Calculated properties

rutile TiO2 with 4 Ti replaced by Al and 2 oxygen vacancies in a supercell of 12 formula units, one quasi-random structure, cell and atomic positions fully optimized by PBEsol (remark: not checked against measurements) → energy relative to 0.667 rutile TiO2 + 0.167 corundum Al2O3 278.4 meV per formula unit
In-Ga-Zn oxide (amorphous, 1:1:4 metal atomic ratio), O atom (bonded to 1 In and 3 Zn; 2.67 Å from the defect) (the lower in coupling of 2 such) at an O vacancy holding one H (charge -1; as H on metal; the missing O was bonded to 4 Zn; nearest metals Zn at 1.5 Å, Zn at 1.7 Å, In at 2.1 Å, Zn at 2.7 Å and Zn at 3.3 Å) by LAK on r2SCAN geometries (remark: such values missed their lab check; a learned potential made the glass; it may ionize in a larger cell; metals trap two of the electrons, and in HSE06 such forms are almost never as stable as charge +1) → ¹⁷O QCC (C_Q) 1.52 MHz
(110) facet of ZnF2, reaction Zn* + 2 F* + PMe3(g) → Zn vacancy + ZnF2(PMe3)(g) at a top Zn atom (originally bonded to 5 F), 1.65 nm² supercell by r2SCAN+rVV10 (remark: not checked against measurements) → overall reaction energy per removed atom 2.90 eV
C [Fd-3m], under a constant hydrostatic tension of 2 GPa, in shear on (111) along [11-2], other stresses relaxed, stress and strain counted from the hydrostatic state by r2SCAN → smallest carbon–carbon separation at maximum stress between atoms that were neighbours at zero strain 1.49 Å, maximum C-C distance at maximum stress among pairs that are neighbors at zero strain 1.68 Å
CH2CHCO* → CHCHCO* + H* on Ru(0001) by harmonic transition-state theory on optB88-vdW//rev-vdW-DF2 (remark: the same calculation in rev-vdW-DF2 missed its lab check on barriers) → log₁₀ of the forward rate constant k_f (s⁻¹) at 200 °C 11.5, log₁₀ of the forward rate constant k_f (s⁻¹) at 300 °C 11.8, log₁₀ of the forward rate constant k_f (s⁻¹) at 400 °C 12.0, log10(k_rev/s⁻¹) at 300 °C, per site at unit coverages 8.1
amorphous In-Ga-Zn oxide (In:Ga:Zn = 5:1:3), O atom (neighbours Zn at 2.01 Å (which has 4 O), In at 2.12 Å (3 O), In at 2.16 Å (5 O), In at 2.34 Å (6 O); 2.65 Å from the defect) at an O vacancy holding two H (charge 0; as two H on metals; the missing O was bonded to 3 In and 1 Ga; nearest metals Ga at 1.9 Å, In at 2.3 Å, In at 2.3 Å, In at 2.4 Å and In at 3.5 Å) by r2SCAN (remark: not checked against measurements; a learned potential made the glass; with the core hole its sign may differ) → ΔE_B(O 1s, initial state) with respect to the pristine-film O average 0.53 eV, O 1s binding energy shift in the initial-state approximation, relative to the same atom without the defect 0.68 eV
clean Co(0001) surface, surface Co atom (bonded to 2 H and 9 Co; 0.1 Å above the adsorbate-free surface's top heavy atom) beside reacted Si2H6 (split into H4Si2 (on Co) and 2 × H (on Co)), areal coverage of 1.19 per square nanometer by RPBE ΔSCF on r2SCAN+rVV10 geometries (remark: its lab check passed, but had no case like this; other products may be lower; about the mean of a spin-split line) → ΔBE(Co 2p3/2) vs. the substrate peak -0.15 eV
decomposition of adsorbed Mo(NH)F2 to adsorbed MoF2 and NH over the Mo/N-terminated (001) surface of β-Mo2N by harmonic transition-state theory on rev-vdW-DF2 (remark: this method missed its lab check on barriers) → log₁₀ of the forward rate constant k_f (s⁻¹) at 200 °C 0.6, log₁₀ of the forward rate constant k_f (s⁻¹) at 300 °C 2.9, log₁₀ of the forward rate constant k_f (s⁻¹) at 400 °C 4.5, log10(k_rev/s⁻¹) at 300 °C, per site at unit coverages 4.2
GaMe3 adsorbed on hydroxylated anatase TiO2(001), with 4.7 terminal OH per nm², coverage 0.78 per nm², intact by ωB97M-V//r2SCAN+rVV10 (remark: not checked against measurements; the real surface's reconstruction is left out) → ΔE_ads (negative means binding) -0.91 eV
hexagonal gallium nitride, Sr(Ga) center, M_tot = 2 μ_B at q = +1, M_tot = 1 μ_B at q = 0 by DD-r2SCAN → (+/0) donor level above the valence band 0.56 eV, (+/0) donor level below the conduction band 3.13 eV
amorphous indium gallium zinc oxide (In:Ga:Zn = 3:1:2 in atomic ratio) with interstitial oxygen, peroxide-type site, coordination in charge state 0: O_a (Zn 2.16 Å, In 2.21 Å, In 2.40 Å), O_b (In 2.12 Å, In 2.25 Å) by DD-PBE0 (remark: a learned potential made the glass; not checked against measurements, and a related check on crystals missed; a single hole may be bound too weakly; one site in one model; includes a lasting rearrangement of the glass) → effective correlation energy U_eff -0.80 eV
amorphous SiO2 with a surface OH concentration of 4.1 per nm², reaction O-H* + (O)2WF4* → (O)3WF3* + HF (later ligand exchange; following O-H* + WF6 → O-WF5* + HF and then O-H* + O-WF5* → (O)2WF4* + HF; the grafted W is bonded to two O of the surface), 1.45 nm² supercell by RPBE//r2SCAN+rVV10 (remark: not checked against measurements; includes a rearrangement after desorption; may be largely strain; one patch of a glass that a learned potential made) → desorption energy of the gaseous product -1.34 eV